Relaxed structures from a DFT study of Co substituting for Mo at the coincidence interface of tetragonal MoSi2(110) with Si-terminated 3C-SiC(111)

They can include metastable forms and reference structures, such as a clean host or a free molecule. Learned potentials proposed many of the starting structures, and made any amorphous part.

A periodic cell (C36CoMo23Si84), relaxed in r2SCAN with the first 30 atoms held:
144
Lattice="9.0347 0 0 4.4959 7.8367 0 -0.4958 0.0552 24.0466" pbc="T T T"
Si 1.462 2.623 20.817
Si 4.448 2.596 20.824
Si 2.939 5.212 20.77
Si 4.48 7.847 20.835
Si 7.48 7.832 20.814
Si 10.461 7.825 20.773
Si 7.458 2.603 20.939
Si 5.952 5.205 20.933
Si 8.965 5.215 20.911
C 11.989 6.964 21.324
C 2.941 1.724 21.387
C 5.919 1.68 21.503
C 4.384 4.33 21.497
C 7.455 4.339 21.492
C 10.521 4.354 21.494
C 8.992 6.992 21.493
C 9.02 1.738 21.565
C 5.98 6.989 21.563
Si 11.907 6.914 23.203
Si 2.877 1.684 23.277
Si 9.576 2.962 23.502
Mo 2.838 4.301 23.549
Si 7.32 6.858 23.499
Mo 5.127 0.347 23.55
Mo 0.604 0.367 23.583
Si 7.329 1.659 23.645
Si 5.136 2.99 23.623
Si 5.071 5.556 23.643
Mo 7.377 4.29 23.733
Si 9.638 5.598 23.667
Si 2.2 0.976 1.703
Si 2.229 3.598 1.735
Si 4.478 7.528 1.711
Si 8.983 7.535 1.734
Si 6.716 0.956 1.771
Mo 4.466 2.291 1.789
Mo 8.992 2.292 1.818
Si 6.733 3.604 1.827
Si 4.428 4.907 1.769
Si 8.98 4.905 1.824
Mo 6.721 6.212 1.816
Mo 11.243 6.216 1.815
Si 3.348 1.668 4.018
Si 7.872 1.669 4.031
Si 5.574 2.958 4.028
Si 10.105 2.963 4.03
Si 5.6 5.593 4.029
Si 10.127 5.596 4.031
Si 7.833 6.885 4.029
Si 12.354 6.884 4.037
Mo 1.087 0.358 4.057
Mo 5.601 0.358 4.052
Mo 3.333 4.274 4.053
Mo 7.851 4.276 4.077
Si 2.194 1.027 6.301
Si 6.717 1.026 6.289
Mo 4.464 2.338 6.305
Mo 8.983 2.341 6.317
Si 2.211 3.655 6.296
Si 6.73 3.654 6.311
Si 4.445 4.949 6.289
Si 8.965 4.947 6.312
Mo 6.712 6.261 6.316
Mo 11.231 6.262 6.324
Si 4.464 7.574 6.303
Si 8.979 7.569 6.294
Si 3.346 1.721 8.544
Si 5.567 3.008 8.548
Mo 1.082 0.409 8.592
Mo 5.587 0.425 8.562
Si 7.868 1.723 8.553
Si 10.085 3.012 8.576
Mo 3.337 4.303 8.552
Mo 7.832 4.32 8.588
Si 5.601 5.641 8.556
Si 10.113 5.634 8.617
Si 7.826 6.924 8.565
Si 12.352 6.93 8.608
Co 4.45 2.404 10.6
Si 6.761 1.044 10.729
Si 4.45 5.046 10.719
Si 2.208 1.074 10.791
Mo 8.979 2.412 10.797
Si 2.207 3.681 10.758
Si 6.685 3.669 10.795
Mo 6.708 6.28 10.792
Mo 11.232 6.281 10.771
Si 8.973 7.614 10.751
Si 8.966 5.005 10.982
Si 4.467 7.618 11.053
Si 4.461 2.53 13.041
Si 1.37 2.53 13.219
Si 7.549 2.556 13.232
Si 2.904 5.18 13.204
Si 6.027 5.213 13.219
Si 7.407 7.684 13.219
Si 10.479 7.711 13.215
Si 8.971 5.13 13.307
Si 4.445 7.749 13.372
C 2.949 1.657 13.751
C 5.979 1.671 13.764
C 4.468 4.287 13.752
C 7.47 4.277 13.941
C 10.481 4.262 13.913
C 8.954 6.888 13.889
C 8.976 1.65 13.996
C 5.942 6.896 14.008
C 11.963 6.886 13.961
Si 2.956 1.683 15.703
Si 5.973 1.69 15.725
Si 4.464 4.3 15.716
Si 8.981 1.689 15.848
Si 7.468 4.295 15.81
Si 10.473 4.287 15.79
Si 8.956 6.904 15.783
Si 11.966 6.905 15.828
Si 5.958 6.91 15.851
C 1.474 0.83 16.433
C 4.46 0.825 16.363
C 7.462 0.822 16.433
C 2.963 3.419 16.367
C 5.956 3.425 16.407
C 4.447 6.027 16.43
C 10.455 6.03 16.425
C 8.969 3.434 16.466
C 7.465 6.032 16.463
Si 1.468 0.846 18.308
Si 4.462 0.84 18.269
Si 7.471 0.84 18.318
Si 2.956 3.443 18.271
Si 5.962 3.447 18.327
Si 7.461 6.044 18.35
Si 4.451 6.054 18.315
Si 10.458 6.052 18.303
Si 8.96 3.454 18.352
C 1.444 2.589 18.937
C 4.456 2.576 18.929
C 2.938 5.183 18.898
C 4.462 7.814 18.936
C 7.462 7.796 18.935
C 10.455 7.802 18.899
C 7.462 2.564 19.003
C 5.94 5.193 18.998
C 8.973 5.194 19.002

A periodic cell (C36CoMo23Si84), relaxed in r2SCAN with the first 30 atoms held:
144
Lattice="9.0347 0 0 4.4959 7.8367 0 -0.4958 0.0552 24.0466" pbc="T T T"
Si 1.462 2.623 20.817
Si 4.448 2.596 20.824
Si 2.939 5.212 20.77
Si 4.48 7.847 20.835
Si 7.48 7.832 20.814
Si 10.461 7.825 20.773
Si 7.458 2.603 20.939
Si 5.952 5.205 20.933
Si 8.965 5.215 20.911
C 11.989 6.964 21.324
C 2.941 1.724 21.387
C 5.919 1.68 21.503
C 4.384 4.33 21.497
C 7.455 4.339 21.492
C 10.521 4.354 21.494
C 8.992 6.992 21.493
C 9.02 1.738 21.565
C 5.98 6.989 21.563
Si 11.907 6.914 23.203
Si 2.877 1.684 23.277
Si 9.576 2.962 23.502
Mo 2.838 4.301 23.549
Si 7.32 6.858 23.499
Mo 5.127 0.347 23.55
Mo 0.604 0.367 23.583
Si 7.329 1.659 23.645
Si 5.136 2.99 23.623
Si 5.071 5.556 23.643
Mo 7.377 4.29 23.733
Si 9.638 5.598 23.667
Si 2.212 0.924 1.71
Si 2.242 3.543 1.738
Si 4.491 7.477 1.714
Si 8.997 7.482 1.738
Si 6.732 0.902 1.774
Mo 4.478 2.236 1.789
Mo 9.003 2.241 1.819
Si 6.747 3.549 1.831
Si 4.442 4.852 1.774
Si 8.994 4.851 1.828
Mo 6.732 6.16 1.819
Mo 11.256 6.159 1.818
Si 3.37 1.565 4.024
Si 7.898 1.566 4.04
Si 5.598 2.854 4.036
Si 10.129 2.858 4.043
Si 5.623 5.488 4.035
Si 10.151 5.49 4.035
Si 7.857 6.782 4.037
Si 12.378 6.782 4.045
Mo 1.109 0.255 4.061
Mo 5.624 0.257 4.054
Mo 3.356 4.169 4.056
Mo 7.875 4.173 4.082
Si 2.228 0.874 6.307
Si 6.755 0.878 6.3
Mo 4.498 2.183 6.304
Mo 9.021 2.186 6.336
Si 2.242 3.5 6.314
Si 6.77 3.5 6.313
Si 4.473 4.792 6.298
Si 9.004 4.793 6.325
Mo 6.744 6.107 6.328
Mo 11.263 6.112 6.306
Si 4.498 7.422 6.316
Si 9.01 7.417 6.3
Mo 5.648 0.207 8.546
Si 5.635 2.823 8.543
Mo 3.36 4.123 8.545
Si 5.634 5.428 8.546
Mo 1.13 0.184 8.63
Si 3.362 1.511 8.562
Si 7.929 1.526 8.601
Mo 7.892 4.131 8.614
Si 10.155 5.428 8.603
Si 7.852 6.711 8.59
Si 12.399 6.729 8.582
Si 10.123 2.795 8.662
Co 6.622 5.914 10.61
Mo 4.517 2.191 10.653
Si 4.524 4.756 10.721
Mo 11.306 6.072 10.736
Si 9.078 7.422 10.734
Si 6.733 0.847 10.778
Si 6.738 3.444 10.844
Si 2.284 3.455 10.876
Si 8.958 4.868 10.946
Si 4.535 7.318 10.888
Si 2.348 0.698 10.965
Mo 9.022 2.149 10.962
Si 4.455 2.639 13.149
Si 2.869 0.129 13.24
Si 2.895 5.298 13.179
Si 6.011 5.328 13.188
Si 10.486 7.862 13.189
Si -0.045 0.035 13.28
Si 1.433 2.694 13.28
Si 7.475 2.695 13.264
Si 8.945 5.235 13.264
C 4.462 4.423 13.779
C 8.918 7.032 13.771
C 2.945 1.837 13.916
C 5.981 1.776 13.854
C 8.975 1.792 13.903
C 7.448 4.41 13.936
C 10.462 4.417 13.928
C 5.947 7.027 13.931
C 11.975 7.026 13.911
Si 4.458 4.401 15.727
Si 8.944 7.01 15.737
Si 2.95 1.798 15.774
Si 5.975 1.776 15.763
Si 8.976 1.783 15.816
Si 7.453 4.391 15.805
Si 10.469 4.392 15.795
Si 5.949 7.006 15.805
Si 11.977 7.009 15.793
C 1.456 0.914 16.424
C 4.456 0.907 16.381
C 7.474 0.909 16.432
C 2.954 3.53 16.401
C 5.95 3.516 16.419
C 8.961 3.521 16.445
C 4.448 6.127 16.417
C 7.458 6.129 16.429
C 10.451 6.14 16.39
Si 1.456 0.894 18.305
Si 4.46 0.887 18.278
Si 7.477 0.891 18.319
Si 2.952 3.506 18.285
Si 5.958 3.5 18.332
Si 8.955 3.503 18.344
Si 4.449 6.112 18.308
Si 7.456 6.101 18.333
Si 10.455 6.113 18.287
C 1.439 2.635 18.934
C 4.452 2.622 18.932
C 2.934 5.24 18.895
C 7.455 7.843 18.93
C 4.46 7.859 18.942
C 10.458 7.851 18.898
C 7.46 2.61 19
C 5.939 5.242 18.992
C 8.97 5.243 18.984

A periodic cell (C36CoMo23Si84), relaxed in r2SCAN with the first 30 atoms held:
144
Lattice="9.0347 0 0 4.4959 7.8367 0 -0.4958 0.0552 24.0466" pbc="T T T"
Si 1.462 2.623 20.817
Si 4.448 2.596 20.824
Si 2.939 5.212 20.77
Si 4.48 7.847 20.835
Si 7.48 7.832 20.814
Si 10.461 7.825 20.773
Si 7.458 2.603 20.939
Si 5.952 5.205 20.933
Si 8.965 5.215 20.911
C 11.989 6.964 21.324
C 2.941 1.724 21.387
C 5.919 1.68 21.503
C 4.384 4.33 21.497
C 7.455 4.339 21.492
C 10.521 4.354 21.494
C 8.992 6.992 21.493
C 9.02 1.738 21.565
C 5.98 6.989 21.563
Si 11.907 6.914 23.203
Si 2.877 1.684 23.277
Si 9.576 2.962 23.502
Mo 2.838 4.301 23.549
Si 7.32 6.858 23.499
Mo 5.127 0.347 23.55
Mo 0.604 0.367 23.583
Si 7.329 1.659 23.645
Si 5.136 2.99 23.623
Si 5.071 5.556 23.643
Mo 7.377 4.29 23.733
Si 9.638 5.598 23.667
Si 2.206 0.934 1.707
Si 2.235 3.553 1.735
Si 4.484 7.486 1.71
Si 8.99 7.492 1.735
Si 6.725 0.913 1.772
Mo 4.472 2.246 1.788
Mo 8.996 2.25 1.818
Si 6.741 3.559 1.828
Si 4.435 4.862 1.771
Si 8.987 4.861 1.826
Mo 6.726 6.17 1.818
Mo 11.249 6.169 1.816
Mo 5.612 0.278 4.049
Si 3.359 1.584 4.019
Si 7.884 1.586 4.035
Si 5.588 2.874 4.034
Si 10.113 2.877 4.039
Si 5.61 5.506 4.028
Si 10.138 5.51 4.029
Si 7.845 6.802 4.033
Si 12.364 6.8 4.038
Mo 1.095 0.273 4.06
Mo 3.344 4.187 4.052
Mo 7.863 4.194 4.081
Si 2.202 0.901 6.295
Si 6.739 0.907 6.296
Mo 4.485 2.209 6.305
Mo 8.997 2.217 6.331
Si 2.222 3.524 6.297
Si 6.756 3.532 6.322
Si 4.461 4.82 6.29
Si 8.986 4.819 6.323
Mo 6.728 6.134 6.321
Mo 11.243 6.14 6.304
Si 4.474 7.449 6.308
Si 8.997 7.446 6.29
Mo 5.631 0.23 8.544
Si 3.341 1.548 8.527
Mo 3.336 4.155 8.513
Si 7.851 6.759 8.539
Mo 1.057 0.228 8.617
Si 7.878 1.551 8.624
Si 10.104 2.834 8.627
Si 5.619 2.852 8.555
Si 5.612 5.475 8.566
Si 10.16 5.472 8.594
Si 12.352 6.746 8.573
Mo 7.9 4.166 8.65
Mo 4.473 2.235 10.644
Co 11.37 5.942 10.598
Si 4.455 4.796 10.71
Si 8.928 7.474 10.678
Si 2.246 0.89 10.817
Si 2.266 3.504 10.812
Mo 6.709 6.127 10.78
Si 6.654 0.762 10.919
Mo 9.032 2.177 10.932
Si 6.707 3.5 10.891
Si 4.412 7.337 10.89
Si 9.086 4.895 10.961
Si 4.457 2.629 13.148
Si 6.02 0.113 13.22
Si 1.414 2.637 13.245
Si 2.913 5.295 13.172
Si 6.031 5.296 13.208
Si 7.398 7.807 13.203
Si -0.037 0.045 13.308
Si 7.5 2.687 13.286
Si 8.988 5.218 13.279
C 2.939 1.745 13.823
C 4.464 4.408 13.783
C 8.987 7.01 13.787
C 5.978 1.822 13.909
C 10.502 4.374 13.901
C 11.97 7.017 13.882
C 8.974 1.777 13.966
C 7.486 4.404 13.961
C 5.934 7.003 13.966
Si 2.951 1.753 15.735
Si 4.465 4.388 15.729
Si 8.97 6.994 15.743
Si 5.977 1.787 15.786
Si 8.982 1.772 15.843
Si 7.474 4.383 15.82
Si 10.488 4.368 15.782
Si 5.951 6.995 15.824
Si 11.979 6.997 15.786
C 1.464 0.9 16.437
C 4.463 0.894 16.378
C 7.473 0.896 16.438
C 2.968 3.492 16.376
C 5.962 3.521 16.438
C 4.446 6.114 16.42
C 7.472 6.125 16.434
C 10.467 6.115 16.389
C 8.979 3.513 16.459
Si 1.463 0.887 18.311
Si 4.463 0.879 18.277
Si 7.479 0.882 18.322
Si 2.959 3.487 18.275
Si 5.965 3.5 18.34
Si 8.965 3.498 18.349
Si 4.451 6.104 18.31
Si 7.464 6.097 18.336
Si 10.464 6.101 18.286
C 1.446 2.628 18.938
C 4.459 2.615 18.932
C 2.939 5.224 18.891
C 7.461 7.837 18.936
C 10.46 7.841 18.897
C 4.463 7.852 18.944
C 7.466 2.604 19.002
C 5.943 5.241 18.997
C 8.976 5.238 18.988

A periodic cell (C36CoMo23Si84, net moment 0.8 μB), relaxed in r2SCAN with the first 30 atoms held:
144
Lattice="9.0347 0 0 4.4959 7.8367 0 -0.4958 0.0552 24.0466" pbc="T T T"
Si 1.462 2.623 20.817
Si 4.448 2.596 20.824
Si 2.939 5.212 20.77
Si 4.48 7.847 20.835
Si 7.48 7.832 20.814
Si 10.461 7.825 20.773
Si 7.458 2.603 20.939
Si 5.952 5.205 20.933
Si 8.965 5.215 20.911
C 11.989 6.964 21.324
C 2.941 1.724 21.387
C 5.919 1.68 21.503
C 4.384 4.33 21.497
C 7.455 4.339 21.492
C 10.521 4.354 21.494
C 8.992 6.992 21.493
C 9.02 1.738 21.565
C 5.98 6.989 21.563
Si 11.907 6.914 23.203
Si 2.877 1.684 23.277
Si 9.576 2.962 23.502
Mo 2.838 4.301 23.549
Si 7.32 6.858 23.499
Mo 5.127 0.347 23.55
Mo 0.604 0.367 23.583
Si 7.329 1.659 23.645
Si 5.136 2.99 23.623
Si 5.071 5.556 23.643
Mo 7.377 4.29 23.733
Si 9.638 5.598 23.667
Si 2.21 0.963 1.705
Si 2.238 3.582 1.737
Si 4.487 7.513 1.713
Si 8.991 7.52 1.736
Si 6.727 0.942 1.772
Mo 4.475 2.275 1.781
Mo 9.001 2.279 1.811
Si 6.742 3.588 1.83
Si 4.439 4.892 1.771
Si 8.991 4.891 1.825
Mo 6.73 6.197 1.81
Mo 11.253 6.2 1.808
Mo 1.103 0.327 4.043
Mo 5.619 0.33 4.043
Si 3.364 1.638 4.017
Si 7.888 1.64 4.032
Si 5.594 2.931 4.028
Si 10.121 2.934 4.033
Mo 3.35 4.244 4.043
Si 5.615 5.561 4.035
Si 10.143 5.565 4.032
Si 7.85 6.855 4.033
Si 12.371 6.855 4.036
Mo 7.869 4.249 4.067
Si 2.216 0.981 6.288
Si 6.746 0.987 6.297
Mo 4.49 2.296 6.281
Mo 9.007 2.301 6.303
Si 2.236 3.611 6.296
Si 6.758 3.61 6.313
Si 4.471 4.904 6.301
Si 8.993 4.905 6.322
Mo 6.736 6.212 6.309
Mo 11.254 6.217 6.293
Si 4.48 7.526 6.302
Si 9.002 7.524 6.292
Mo 5.641 0.346 8.525
Si 3.356 1.653 8.502
Mo 3.337 4.263 8.53
Mo 1.096 0.352 8.556
Si 7.911 1.669 8.588
Si 5.628 2.971 8.551
Si 10.127 2.959 8.567
Mo 7.884 4.261 8.606
Si 5.626 5.584 8.594
Si 10.143 5.575 8.614
Si 7.856 6.871 8.574
Si 12.385 6.873 8.604
Mo 4.477 2.314 10.618
Co 9.143 2.354 10.606
Si 2.25 1.002 10.748
Si 6.683 0.966 10.754
Si 2.248 3.597 10.814
Si 4.501 4.922 10.777
Mo 11.267 6.211 10.768
Mo 6.727 6.252 10.811
Si 8.992 7.564 10.782
Si 6.785 3.525 10.944
Si 9.003 4.935 10.935
Si 4.478 7.648 10.983
Si 4.436 2.554 13.125
Si 1.395 2.561 13.242
Si 2.911 5.222 13.194
Si 5.997 5.252 13.23
Si 7.383 7.708 13.205
Si 10.482 7.756 13.221
Si 7.442 2.655 13.273
Si 8.955 5.155 13.287
Si 4.429 7.8 13.332
C 2.92 1.667 13.806
C 5.959 1.695 13.841
C 4.452 4.324 13.805
C 8.931 1.728 13.901
C 10.475 4.297 13.893
C 8.948 6.919 13.861
C 7.454 4.351 13.977
C 5.912 6.942 14.003
C 11.965 6.93 13.956
Si 2.936 1.701 15.725
Si 4.453 4.331 15.735
Si 5.965 1.713 15.758
Si 8.96 1.726 15.806
Si 7.456 4.334 15.832
Si 10.468 4.31 15.784
Si 5.937 6.941 15.844
Si 8.948 6.932 15.772
Si 11.967 6.935 15.821
C 4.447 0.845 16.377
C 7.463 0.848 16.435
C 1.442 0.859 16.427
C 2.951 3.441 16.376
C 5.948 3.454 16.426
C 4.437 6.055 16.445
C 10.45 6.056 16.412
C 8.961 3.46 16.458
C 7.453 6.071 16.465
Si 1.452 0.862 18.304
Si 4.454 0.852 18.275
Si 7.472 0.855 18.318
Si 2.949 3.457 18.274
Si 5.956 3.463 18.335
Si 8.955 3.467 18.348
Si 4.445 6.071 18.321
Si 10.453 6.066 18.296
Si 7.453 6.065 18.35
C 1.437 2.602 18.94
C 4.45 2.588 18.934
C 2.932 5.196 18.9
C 4.456 7.827 18.946
C 7.451 7.813 18.937
C 10.453 7.815 18.898
C 7.458 2.577 19.005
C 5.936 5.208 19.004
C 8.968 5.208 18.998

A periodic cell (C36CoMo23Si84, net moment 1 μB), relaxed in r2SCAN with the first 30 atoms held:
144
Lattice="9.0347 0 0 4.4959 7.8367 0 -0.4958 0.0552 24.0466" pbc="T T T"
Si 1.462 2.623 20.817
Si 4.448 2.596 20.824
Si 2.939 5.212 20.77
Si 4.48 7.847 20.835
Si 7.48 7.832 20.814
Si 10.461 7.825 20.773
Si 7.458 2.603 20.939
Si 5.952 5.205 20.933
Si 8.965 5.215 20.911
C 11.989 6.964 21.324
C 2.941 1.724 21.387
C 5.919 1.68 21.503
C 4.384 4.33 21.497
C 7.455 4.339 21.492
C 10.521 4.354 21.494
C 8.992 6.992 21.493
C 9.02 1.738 21.565
C 5.98 6.989 21.563
Si 11.907 6.914 23.203
Si 2.877 1.684 23.277
Si 9.576 2.962 23.502
Mo 2.838 4.301 23.549
Si 7.32 6.858 23.499
Mo 5.127 0.347 23.55
Mo 0.604 0.367 23.583
Si 7.329 1.659 23.645
Si 5.136 2.99 23.623
Si 5.071 5.556 23.643
Mo 7.377 4.29 23.733
Si 9.638 5.598 23.667
Si 2.201 0.974 1.704
Si 2.23 3.594 1.733
Si 4.479 7.525 1.711
Si 8.982 7.532 1.731
Si 6.719 0.953 1.768
Mo 4.466 2.287 1.78
Mo 8.993 2.289 1.807
Si 6.734 3.6 1.827
Si 4.43 4.905 1.766
Si 8.982 4.902 1.822
Mo 6.722 6.21 1.806
Mo 11.244 6.213 1.807
Mo 1.086 0.35 4.046
Mo 5.601 0.352 4.037
Si 3.349 1.661 4.011
Si 7.871 1.66 4.024
Si 5.577 2.953 4.02
Si 10.108 2.957 4.024
Mo 3.334 4.266 4.037
Si 5.598 5.584 4.023
Si 10.126 5.587 4.027
Si 7.835 6.879 4.023
Si 12.352 6.876 4.033
Mo 7.853 4.271 4.064
Si 2.195 1.016 6.287
Si 6.724 1.02 6.282
Mo 4.476 2.335 6.277
Mo 8.982 2.332 6.293
Si 2.205 3.642 6.288
Si 6.743 3.647 6.294
Si 4.451 4.939 6.284
Si 8.962 4.933 6.317
Mo 6.716 6.243 6.299
Mo 11.219 6.245 6.294
Si 4.457 7.559 6.3
Si 8.976 7.553 6.286
Co 7.834 4.304 8.446
Mo 5.602 0.39 8.505
Si 3.319 1.695 8.512
Si 5.598 3.013 8.502
Mo 3.321 4.317 8.502
Mo 1.065 0.391 8.551
Si 7.871 1.723 8.562
Si 10.076 3.01 8.58
Si 5.608 5.627 8.564
Si 10.114 5.622 8.603
Si 7.827 6.902 8.565
Si 12.354 6.921 8.601
Mo 4.483 2.39 10.591
Si 2.208 1.058 10.791
Si 6.706 1.081 10.772
Mo 8.973 2.43 10.782
Si 2.231 3.667 10.817
Si 6.728 3.686 10.785
Si 4.465 4.976 10.773
Mo 6.727 6.268 10.763
Mo 11.218 6.269 10.753
Si 8.978 7.621 10.778
Si 8.973 5.013 11.032
Si 4.458 7.602 10.989
Si 4.468 2.543 13.116
Si 1.388 2.544 13.228
Si 7.542 2.565 13.248
Si 2.914 5.191 13.213
Si 6.021 5.211 13.232
Si 7.409 7.71 13.217
Si 10.489 7.731 13.219
Si 8.981 5.146 13.331
Si 4.453 7.768 13.354
C 2.943 1.665 13.799
C 5.994 1.676 13.821
C 4.469 4.307 13.805
C 7.472 4.288 13.948
C 10.49 4.274 13.927
C 8.959 6.91 13.888
C 8.983 1.666 13.987
C 5.946 6.907 13.993
C 11.977 6.904 13.954
Si 2.953 1.69 15.721
Si 5.984 1.696 15.747
Si 4.466 4.315 15.738
Si 8.984 1.697 15.845
Si 7.468 4.303 15.815
Si 10.481 4.295 15.798
Si 5.958 6.92 15.845
Si 8.96 6.921 15.784
Si 11.977 6.919 15.827
C 1.471 0.835 16.442
C 4.463 0.835 16.38
C 7.473 0.83 16.448
C 2.965 3.427 16.385
C 5.96 3.435 16.424
C 4.452 6.042 16.443
C 10.461 6.043 16.423
C 8.972 3.443 16.468
C 7.468 6.043 16.46
Si 1.467 0.849 18.311
Si 4.464 0.845 18.275
Si 7.477 0.844 18.325
Si 2.958 3.448 18.278
Si 5.964 3.453 18.333
Si 4.454 6.062 18.321
Si 7.462 6.051 18.348
Si 10.461 6.059 18.302
Si 8.962 3.459 18.352
C 1.445 2.593 18.942
C 4.458 2.581 18.938
C 2.94 5.189 18.902
C 4.465 7.819 18.948
C 7.463 7.8 18.94
C 10.458 7.807 18.904
C 7.464 2.569 19.009
C 5.942 5.198 19.004
C 8.975 5.2 19.002

A periodic cell (C36CoMo23Si84, net moment 1.1 μB), relaxed in r2SCAN with the first 30 atoms held:
144
Lattice="9.0347 0 0 4.4959 7.8367 0 -0.4958 0.0552 24.0466" pbc="T T T"
Si 1.462 2.623 20.817
Si 4.448 2.596 20.824
Si 2.939 5.212 20.77
Si 4.48 7.847 20.835
Si 7.48 7.832 20.814
Si 10.461 7.825 20.773
Si 7.458 2.603 20.939
Si 5.952 5.205 20.933
Si 8.965 5.215 20.911
C 11.989 6.964 21.324
C 2.941 1.724 21.387
C 5.919 1.68 21.503
C 4.384 4.33 21.497
C 7.455 4.339 21.492
C 10.521 4.354 21.494
C 8.992 6.992 21.493
C 9.02 1.738 21.565
C 5.98 6.989 21.563
Si 11.907 6.914 23.203
Si 2.877 1.684 23.277
Si 9.576 2.962 23.502
Mo 2.838 4.301 23.549
Si 7.32 6.858 23.499
Mo 5.127 0.347 23.55
Mo 0.604 0.367 23.583
Si 7.329 1.659 23.645
Si 5.136 2.99 23.623
Si 5.071 5.556 23.643
Mo 7.377 4.29 23.733
Si 9.638 5.598 23.667
Si 2.206 0.967 1.701
Si 2.235 3.588 1.732
Si 4.484 7.519 1.708
Si 8.989 7.525 1.731
Si 6.724 0.947 1.768
Mo 4.471 2.28 1.781
Mo 8.998 2.283 1.808
Si 6.739 3.593 1.827
Si 4.436 4.897 1.766
Si 8.988 4.895 1.823
Mo 6.728 6.202 1.806
Mo 11.251 6.206 1.807
Mo 1.097 0.338 4.04
Mo 5.614 0.34 4.037
Si 3.357 1.647 4.009
Si 7.882 1.649 4.026
Si 5.585 2.938 4.021
Si 10.117 2.945 4.025
Mo 3.344 4.253 4.039
Si 5.608 5.57 4.021
Si 10.141 5.576 4.026
Si 7.847 6.865 4.019
Si 12.366 6.866 4.03
Mo 7.865 4.256 4.07
Si 2.201 0.988 6.276
Si 6.739 1.001 6.286
Mo 4.467 2.303 6.278
Mo 9.003 2.304 6.308
Si 2.22 3.622 6.29
Si 6.748 3.625 6.302
Si 4.463 4.923 6.282
Si 8.987 4.921 6.314
Mo 6.727 6.231 6.29
Mo 11.257 6.241 6.295
Si 4.484 7.544 6.296
Si 8.99 7.537 6.278
Co 1.115 0.373 8.44
Mo 5.614 0.367 8.507
Si 3.337 1.675 8.485
Si 5.609 2.989 8.527
Mo 3.329 4.293 8.503
Si 5.61 5.621 8.548
Si 7.898 1.684 8.574
Si 10.093 2.963 8.601
Mo 7.866 4.293 8.563
Si 10.127 5.601 8.608
Si 7.833 6.888 8.553
Si 12.369 6.899 8.584
Mo 4.444 2.344 10.591
Si 2.157 1.005 10.698
Si 4.458 4.972 10.741
Mo 11.262 6.27 10.749
Si 6.713 1.035 10.754
Mo 8.982 2.341 10.83
Si 2.237 3.632 10.835
Si 6.684 3.638 10.833
Mo 6.687 6.291 10.755
Si 8.965 7.611 10.778
Si 8.975 5 10.95
Si 4.461 7.564 11.081
Si 4.448 2.548 13.111
Si 1.381 2.557 13.234
Si 2.904 5.215 13.207
Si 6.008 5.229 13.227
Si 7.393 7.709 13.214
Si 10.486 7.74 13.217
Si 7.514 2.59 13.26
Si 8.963 5.145 13.296
Si 4.433 7.78 13.391
C 2.927 1.665 13.791
C 5.977 1.686 13.819
C 4.456 4.318 13.795
C 7.461 4.31 13.949
C 10.476 4.292 13.913
C 8.949 6.91 13.866
C 8.965 1.692 13.991
C 5.934 6.917 14.008
C 11.958 6.915 13.981
Si 2.941 1.694 15.717
Si 5.973 1.704 15.747
Si 4.456 4.324 15.731
Si 7.46 4.316 15.816
Si 10.47 4.307 15.79
Si 8.951 6.924 15.775
Si 11.963 6.926 15.84
Si 8.972 1.712 15.851
Si 5.949 6.928 15.853
C 1.459 0.845 16.443
C 4.453 0.84 16.372
C 2.955 3.434 16.375
C 5.951 3.444 16.419
C 4.442 6.048 16.447
C 10.448 6.049 16.426
C 7.462 0.84 16.451
C 8.964 3.456 16.469
C 7.461 6.053 16.463
Si 4.458 0.848 18.272
Si 1.46 0.855 18.312
Si 7.471 0.85 18.327
Si 2.952 3.453 18.273
Si 5.959 3.458 18.331
Si 4.448 6.066 18.323
Si 7.458 6.056 18.35
Si 10.453 6.062 18.303
Si 8.956 3.465 18.354
C 1.44 2.598 18.941
C 4.452 2.585 18.933
C 2.934 5.192 18.901
C 4.459 7.823 18.948
C 7.458 7.805 18.939
C 10.453 7.811 18.903
C 7.459 2.574 19.009
C 5.938 5.202 19.004
C 8.97 5.204 19.004
